Simulation summary

Mg1 Rh2 Si1 (110) surface (Fm-3m, no. 225), d_slab = 4.2 Å | HSE06 (remark: doubtful) | density of states within about 0.2 eV of the Fermi level: 0.358 states/eV per atom
cubic TiC, S_C center, substituted fraction x = 1/27 | HSE06 | substitution energy: -0.37 eV
Sc2 Y3 (11-20) surface (R-3m, no. 166), d_slab = 6.8 Å | rMS-RPBEl | calculated band gap: 0.00 eV
La5 N1 S4 (11-20) surface (R-3m, no. 166), d_slab = 7.9 Å | r²SCAN | surface energy: 1.07 J/m²
Mn2Fe4Co (R3m), (11-20) surface, 4.9 Å film | PBEsol (remark: doubtful) | density of states within about 0.2 eV of the Fermi level: 1.217 states/eV per atom | spin polarisation near the Fermi level: -19.46 % | largest spin moment on one atom: 2.850 μB
Ag3 Ba1 Sb2 (C2/m, no. 12) | HISS | density of states within about 0.4 eV of the Fermi level: 0.175 states/eV per atom
Ba3 O9 Sn1 Ti2 (P-3m1, no. 164), v_Ba^{0} center (site 2 of 2), 30 atoms/cell | r²SCAN | net spin moment of the cell: 1.999 μB | largest spin moment on one atom: 0.486 μB
O6 Ta2 Zn1 (Imm2, no. 44), N_O center (site 2 of 3), substituted fraction x = 1/24 | r²SCAN | net spin moment of the cell: 1 μB | largest spin moment on one atom: 0.658 μB
Ruddlesden-Popper Sr2TiO4 (I4/mmm, no. 139), Lu_Sr center, substituted fraction x = 1/10 | WC (remark: doubtful) | net spin moment of the cell: 0.111 μB | largest spin moment on one atom: 0.020 μB
Al7PSb6 (I-4m2), neutral P-on-Al antisite (site 1 of 4), 28-atom cell, from the pure elements | PBEsol | formation energy: 1.73 eV
Si (110) surface (Ia-3, no. 206), 7.0-Å-thick slab passivated with hydrogen | LDA | ionization energy: 4.80 eV
Hf3Ni4Si2 (P31m) | r²SCAN | density of states within about 0.4 eV of the Fermi level: 0.700 states/eV per atom
Ag1 Ga2 Sc4 Zn1 (R-3m, no. 166), Ta_Sc center (8-fold site), substituted fraction x = 1/16 | HISS | density of states within about 0.4 eV of the Fermi level: 0.425 states/eV per atom
La1 Pt1, (110) slab, ca. 13 Å thick, outermost lanthanum exchanged for scandium | vdW-DF3-opt2 | density of states within about 0.2 eV of the Fermi level: 0.588 states/eV per atom
C1 La6 Sb2, (111) slab, ~12 Å thick, indexed on the ordered crystal's axes, outermost La replaced by Gd | PBEsol | mean distance to the nearest neighbour: 2.659 Å | height between the outermost atoms: 8.403 Å | distance from a replaced site to the nearest atom of the rest of the film: 2.329 Å
Fe1 Sn2 Zr6 (P-62m, no. 189) | PBEsol | volume: 20.7 Å³ per atom